rhombohedral C1 Sb1 Ti2 in R-3m, no. 166, (11-20) surface, slab thickness = 4.8 Å by LDA (VWN) (remark: doubtful: it includes the strain energy of another functional's geometry) -> surface energy 2.2 J m⁻²
B4PAs2Sb in R3m, (11-20) surface, 8.5 Å film by PBEsol (remark: doubtful: the cell isn't fully relaxed) -> surface energy 1.5 J m⁻²
monoclinic ordered PbSe0.5Te0.5 in C2/m, no. 12, (010) surface, slab thickness = 17.8 Å by LDA (remark: doubtful: it includes the strain energy of another functional's geometry) -> surface energy 0.5 J m⁻²
tetragonal Fe3 Pt1 in I4/mmm, no. 139, (100) surface, slab thickness = 7.3 Å by MEAM (force field) -> surface energy 2.7 J m⁻²
TlSbO4 in Cmmm, (100) surface, 6.9 Å film by TM (remark: doubtful: it includes the strain energy of another functional's geometry) -> surface energy 1.7 J m⁻²
tetragonal Rh1 W1 in P4/mmm, no. 123, (110) surface, slab thickness = 9.7 Å by WC (remark: doubtful: it includes the strain energy of another functional's geometry) -> surface energy 3.5 J m⁻²
cubic Ga1 Ni1 Pt1 Rh1 in F-43m, no. 216, (110) surface, slab thickness = 4.2 Å by PBEsol -> surface energy 1.9 J m⁻²
Y6AsSb5 in C2/m, (010) surface, 19.3 Å film by HISS (remark: doubtful: it includes the strain energy of another functional's geometry) -> surface energy 1.1 J m⁻²
hexagonal Co1 Ni2 Ru1 in P-6m2, no. 187, (11-20) surface, slab thickness = 7.6 Å by WC (remark: doubtful: it includes the strain energy of another functional's geometry) -> surface energy 3.1 J m⁻²
Ru5Ni in R32, (10-10) surface, 5.3 Å film by HSE06 (remark: doubtful: it includes the strain energy of another functional's geometry) -> surface energy 3.4 J m⁻²
rhombohedral ordered In0.2Ga0.8P0.8As0.2 in R3m, no. 160, (11-20) surface, slab thickness = 7.9 Å by SG4 (remark: doubtful: it includes the strain energy of another functional's geometry) -> surface energy 0.7 J m⁻²
cubic Cl6 Rb2 Ta1 in Fm-3m, no. 225, (111) surface, slab thickness = 17.2 Å by r2SCAN -> surface energy 0.1 J m⁻²
hexagonal Ag1 Au2 Ca3 In3 in P-62m, no. 189, (10-10) surface, slab thickness = 20.5 Å by PET-OMat-S (machine-learned potential) -> surface energy 0.7 J m⁻²
triclinic Co1 La1 N3 in P-1, no. 2, (100) surface, slab thickness = 4.0 Å by HSE06 -> surface energy 0.5 J m⁻²
hexagonal In1 Pd3 in P63/mmc, no. 194, (0001) surface, slab thickness = 20.4 Å by r2SCAN -> surface energy 1.3 J m⁻²
orthorhombic Ba4 Bi1 I5 in Immm, no. 71, (100) surface, slab thickness = 5.2 Å by r2SCAN -> surface energy 0.3 J m⁻²